formula & symmetry & theory & remark & formation energy per atom [eV/atom] \\
\hline
ordered BaPdSi1.5Ge1.5 & C2, No. 5 & PBEsol & - & -0.61 \\
AgLiRuSc3 & I4/mmm, No. 139 & MS-B86bl & - & -0.32 \\
In3BP2As2 & Amm2, No. 38 & AM05 & doubtful: it includes the strain energy of another functional's geometry & 0.05 \\
Pd2ReTi3 & P4/mmm, No. 123 & OFR2 & - & -0.54 \\
Al2NiCo5 & I4/mmm, No. 139 & HSE06 & - & -0.37 \\
Li2MgHgBi2 & P-4m2 & r²SCAN & - & -0.37 \\
Nb3VCN3 & P3m1, No. 156 & HSE06 & - & -1.00 \\
ordered AlAs0.8Sb0.2 & I-4m2, No. 119 & HSE06 & - & -0.54 \\
ZnCdSrSi2 & I-4m2, No. 119 & PBEsol & - & -0.28 \\
In3BN2As2 & Cm, No. 8 & HSE06 & - & 0.08 \\
ZrMnO3 & R-3, No. 148 & r²SCAN & - & -2.96 \\
IrNiSi4 & P4/mmm & OFR2 & - & -0.45 \\
ZnCaO2 & Cmcm, No. 63 & PBEsol & - & -2.19 \\
Ta2CrMn3 & R-3m & r²SCAN & doubtful & -0.07 \\
ZnTiLaGe2 & I-4m2, No. 119 & PET-OMat-S (machine-learned potential) & - & -0.59 \\
potassium hexafluoroaurate (KAuF6) & R-3m, No. 166 & LDA & - & -1.71 \\
half-Heusler MgLiAs & - & RPA@r2SCAN & - & -0.89 \\
GaRu2YSi & I4mm, No. 107 & PBEsol & - & -0.67 \\
MoTaN & P4/nmm, No. 129 & PBEsol & - & -0.91 \\
ordered LaRuSi0.25Ge0.75 & I4mm, No. 107 & PET-OMAD-S (machine-learned potential) & - & -0.76 \\
Sr2Ir3Ge & R-3m & vdW-DF-cx & doubtful: it includes the strain energy of another functional's geometry & -0.38 \\
CsIrS2 & R3m & PET-OMAD-S (machine-learned potential) & - & -0.75 \\
AgRu5MoW & Amm2, No. 38 & SevenNet-0 (machine-learned potential) & - & 0.13 \\
Cd2MgF6 & P-31m, No. 162 & rev-vdW-DF2 & - & -2.61 \\
PtPbO4 & I4_1md, No. 109 & PBEsol & - & -0.69 \\
calcium chloride iodide (CaICl) & C2/m, No. 12 & LDA & doubtful: it includes the strain energy of another functional's geometry & -2.28 \\
TlCaSbBr2F4 & C2, No. 5 & r²SCAN & - & -2.36 \\
Zn7Se2Te5 & R3m & r²SCAN & - & -0.62 \\
Au3AgNi2 & P4/mmm & r2SCAN+rVV10 & - & 0.07 \\
ordered SnSi1.5Ge0.5C2 & P3m1, No. 156 & HSE06 & - & 0.50 \\
TlLi2I3 & P-4m2, No. 115 & PBEsol & - & -1.14 \\
Ag4NaCl5 & I4/mmm, No. 139 & PET-MAD-S 1.6+D3(BJ) (machine-learned potential) & - & -0.96 \\